PET-OMat-S (machine-learned potential) gives VHf₃C₄ (space group Pmmm, orthorhombic) a Voigt–Reuss–Hill shear modulus of 172.6 GPa, a Young's modulus (Voigt–Reuss–Hill average) of 417.6 GPa, a Poisson's ratio (Voigt–Reuss–Hill average) of 0.210, a polycrystalline longitudinal sound velocity of 6.460 km/s, a transverse acoustic velocity vT in polycrystalline form of 3.915 km/s and a Debye temperature derived from elastic moduli of 567.5 K.
HSE06 gives Zn₃BeS₂Se₂ (space group Amm2, orthorhombic) a calculated Eg of 3.19 eV.
r2SCAN predicts that HfScBa₂O₆ (space group Fm3̄m, cubic) has a DOS within ~0.2 eV of EF of 0.725 states/eV per atom.
PBEsol gives AlInSe₃ (space group R32, rhombohedral) a bulk modulus B0 of 72 GPa.